Calculated properties

## Cs3HgCl5 (cesium mercury chloride) [Pnma]
r2SCAN+rVV10 results
electron DOS mass mde: 0.80 m0
effective density of states in the conduction band at 300 K: 1.8e+19 cm⁻³
energy separation to the next conduction band: 0.14 eV
hole effective mass mp*: 14 m0
density-of-states mass md* for holes: 8.3 m0
valence-band effective DOS at 300 K: 6e+20 cm⁻³